[MP2 (PySCF)] SiCl₂ insertion into ClH₂Si-Cl: prereactive complex binding energy = 14.65 kJ mol⁻¹, E(TS) − E(separated reactants) for insertion = 35.39 kJ mol⁻¹, energy change of the reaction = -145.03 kJ mol⁻¹
[LDA (SIESTA, on a learned potential's structure, single-ζ)] (112̄4) GB in ruthenium decorated with C in void 3, in a supercell 4 times the size of the base cell: specific GB resistivity γ = 0.64 fΩ m²
[HSE06] S hopping along Si¹⁺-O-Si³⁺ at a Si(110)/SiO2 interface, model A (across 14: Si-O-Si 143°): E_mig = 1.04 eV
[HSE06 + SOC] a-Mo₀.₃₃Si₀.₆₇/Si interface model 2 with In_Si in plane 4 (site 1, 4 Si in the first shell): segregation energy relative to the bulk = -0.56 eV, ΔΦ_Bn = 0.498 eV
[r2SCAN (CP2K, relaxed, force limit: 0.015)] phosphorus migration step along an O-Si⁴⁺-O unit with 150° and 133° Si-O-Si bridges in the amorphous SiO₂ network (structure D, around site 128): net energy change on hopping = -1.79 eV
[CCSD(T) at the basis limit] Al(OH) insertion into FH₂Si-F: prereactive complex binding energy = 10.28 kJ mol⁻¹, E(TS) − E(separated reactants) for insertion = 74.93 kJ mol⁻¹, energy change of the reaction = -87.96 kJ mol⁻¹
[CCSD(T) at the basis limit] F(H₃SiO)₂Si-OH + HF + H₂O reaction: reaction barrier height ΔE‡ = 0.098 eV
[r2SCAN (VASP, on a learned potential's structure, spin orbit: False)] As hopping along Si²⁺-O-Si²⁺ at a Si(110)/SiO2 interface, model A (across 24: Si-O-Si 146°): formation energy with respect to the atom in crystalline silicon = 5.21 eV
[r2SCAN (our DFT code, unrelaxed)] B-for-Si substitution in layer 1 of a-Ti₀.₅₀Si₀.₅₀/Si interface sample 13 (site 4, NN: 3 Ti + 3 Si): segregation energy relative to the bulk = -0.74 eV, ΔΦ_Bn = 0.095 eV
[r2SCAN (our DFT code)] O₂ on the (111) face of rhodium with 3/8 of a monolayer of O adatoms at sites neighboring the pair: E_a for O₂ dissociation = 0.21 eV, O₂ dissociative chemisorption energy = -2.32 eV, work function Φ before O₂ reaches the surface = 6.04 eV
[LDA (CP2K, on a learned potential's structure, transmission mesh ang: 130)] Σ5(100) twist grain boundary in copper: specific GB resistivity γ = 0.157 fΩ m²
[HSE06 (VASP, on relaxed structures, cutoff ev: 600, fock grid: Normal, force limit: 0.015)] O→Si⁴⁺→O hopping pathway for O in a-SiO₂ (structure E, site 32, θ(Si-O-Si) = 120°, 133°): net energy change on hopping = 0.480 eV